compound; system; functional; remark; result
gas-phase reaction CoCl2(tmeda) → CoCl(tmeda) + Cl; tmeda: tetramethylethylenediamine; ωB97M-V//PBE0-D3(BJ); -; "enthalpy of bond dissociation at 298 K 418.0 kJ mol⁻¹; ΔG_r at 298 K and 1 bar 376 kJ mol⁻¹; ΔG_r at 500 K and 1 bar 348 kJ mol⁻¹; ΔG_r at 700 K and 1 bar 319 kJ mol⁻¹"
the gas-phase reaction BiEt → Bi + Et; -; r²SCAN-D4//PBE0-D3(BJ); not checked against measurements; enthalpy of bond dissociation at 298 K 136.9 kJ mol⁻¹
the gas-phase reaction SiH3(NEtMe) → SiH2(NEtMe) + H; -; ωB97M(2)//PBE0-D3(BJ); -; enthalpy of bond dissociation at 298 K 374.1 kJ mol⁻¹
gas-phase reaction MoCl3(OH)2 → MoCl3(OH) + OH; -; CCSD(T)//PBE0-D3(BJ); not checked against measurements; enthalpy of bond dissociation at 298 K 279.2 kJ mol⁻¹
gas-phase reaction CuCp(py) → CuCp + pyridine; py: pyridine; r²SCAN-D4//PBE0-D3(BJ); this method missed its lab check; enthalpy of bond dissociation at 298 K 191.5 kJ mol⁻¹
the gas-phase reaction Sn(tBu)(NMe2)3 → Sn(NMe2)3 + tBu; -; CCSD(T)//PBE0-D3(BJ); -; enthalpy of bond dissociation at 298 K 229.5 kJ mol⁻¹
the gas-phase reaction SeMeEt → SeMe + Et; -; ωB97M-V//PBE0-D3(BJ); -; "enthalpy of bond dissociation at 298 K 250.8 kJ mol⁻¹; ΔG_r at 298 K and 1 bar 200 kJ mol⁻¹; ΔG_r at 500 K and 1 bar 165 kJ mol⁻¹; ΔG_r at 700 K and 1 bar 130 kJ mol⁻¹"
gas-phase reaction ZrCl4(NH2Me) → ZrCl4 + MeNH2; -; PBE0-D3(BJ); not checked against measurements; "enthalpy of bond dissociation at 298 K 102.8 kJ mol⁻¹; reaction entropy ΔS_r (298 K, 1 bar) 149 J/(mol K)"
gas-phase reaction PMe2Br → PMe2 + Br; -; ωB97M-V//PBE0-D3(BJ); -; "enthalpy of bond dissociation at 298 K 290.5 kJ mol⁻¹; ΔG_r at 298 K and 1 bar 251 kJ mol⁻¹; ΔG_r at 500 K and 1 bar 224 kJ mol⁻¹; ΔG_r at 700 K and 1 bar 197 kJ mol⁻¹"
gas-phase reaction SiI(OMe)3 → Si(OMe)3 + I; -; PBE0-D3(BJ); -; "enthalpy of bond dissociation at 298 K 341.1 kJ mol⁻¹; reaction entropy ΔS_r (298 K, 1 bar) 147 J/(mol K)"
the gas-phase reaction Hf(NMe2)3(OH) → Hf(NMe2)3 + OH; -; PBE0-D3(BJ); not checked against measurements; "enthalpy of bond dissociation at 298 K 535.3 kJ mol⁻¹; reaction entropy ΔS_r (298 K, 1 bar) 132 J/(mol K)"
the gas-phase reaction Co(MeCp)2 → Co(MeCp) + MeCp; -; CCSD(T)//PBE0-D3(BJ); "not checked against measurements; a ground state's spin is unsure; a large T1 diagnostic; the program warned about an electronic state"; enthalpy of bond dissociation at 298 K 437.0 kJ mol⁻¹
gas-phase reaction ZrCl3(NEt2) → ZrCl3 + NEt2; -; r²SCAN-D4//PBE0-D3(BJ); not checked against measurements; enthalpy of bond dissociation at 298 K 357.9 kJ mol⁻¹
gas-phase reaction MoCl4(PMe3)2 → MoCl4(PMe3) + PMe3; -; ωB97M-V//PBE0-D3(BJ); this method missed its lab check; "enthalpy of bond dissociation at 298 K 128.7 kJ mol⁻¹; ΔG_r at 298 K and 1 bar 82 kJ mol⁻¹; ΔG_r at 500 K and 1 bar 48 kJ mol⁻¹; ΔG_r at 700 K and 1 bar 16 kJ mol⁻¹"
gas-phase reaction PtCl → Pt + Cl; -; PBE0-D3(BJ); "not checked against measurements; spin-orbit coupling is treated only roughly; a ground state's spin is unsure"; "enthalpy of bond dissociation at 298 K 294.2 kJ mol⁻¹; reaction entropy ΔS_r (298 K, 1 bar) 99 J/(mol K)"
the gas-phase reaction WF5(SMe) → WF5 + SMe; -; PBE0-D3(BJ); not checked against measurements; "enthalpy of bond dissociation at 298 K 228.3 kJ mol⁻¹; reaction entropy ΔS_r (298 K, 1 bar) 185 J/(mol K)"
gas-phase reaction B(CH2Ph)Cl2 → BCl2 + CH2Ph; -; PBE0-D3(BJ); not checked against measurements; "enthalpy of bond dissociation at 298 K 369.7 kJ mol⁻¹; reaction entropy ΔS_r (298 K, 1 bar) 181 J/(mol K)"
gas-phase reaction Sb(OH) → Sb + OH; -; r²SCAN-D4//PBE0-D3(BJ); not checked against measurements; enthalpy of bond dissociation at 298 K 299.4 kJ mol⁻¹
the gas-phase reaction Sn(nPr)4 → Sn(nPr)3 + nPr; -; ωB97M-V//PBE0-D3(BJ); -; "enthalpy of bond dissociation at 298 K 283.1 kJ mol⁻¹; ΔG_r at 298 K and 1 bar 214 kJ mol⁻¹; ΔG_r at 500 K and 1 bar 166 kJ mol⁻¹; ΔG_r at 700 K and 1 bar 119 kJ mol⁻¹"
gas-phase reaction ZrMe → Zr + Me; -; r²SCAN-D4//PBE0-D3(BJ); "not checked against measurements; a ground state's spin is unsure; spin-orbit coupling is treated only roughly"; enthalpy of bond dissociation at 298 K 253.9 kJ mol⁻¹
gas-phase reaction PbEt4 → PbEt3 + Et; -; ωB97M-V//PBE0-D3(BJ) in PySCF; -; enthalpy of bond dissociation at 298 K 216.2 kJ mol⁻¹
gas-phase reaction Ag(dmae) → Ag + dmae; dmae: 2-dimethylaminoethoxo; CCSD(T)//PBE0-D3(BJ); not checked against measurements; enthalpy of bond dissociation at 298 K 230.9 kJ mol⁻¹
the gas-phase reaction PbCl → Pb + Cl; -; r²SCAN-D4//PBE0-D3(BJ); spin-orbit coupling is treated only roughly; enthalpy of bond dissociation at 298 K 316.1 kJ mol⁻¹
gas-phase reaction Zr(vinyl)4 → Zr(vinyl)3 + vinyl; -; ωB97M-V//PBE0-D3(BJ); not checked against measurements; "enthalpy of bond dissociation at 298 K 312.2 kJ mol⁻¹; ΔG_r at 298 K and 1 bar 265 kJ mol⁻¹; ΔG_r at 500 K and 1 bar 229 kJ mol⁻¹; ΔG_r at 700 K and 1 bar 194 kJ mol⁻¹"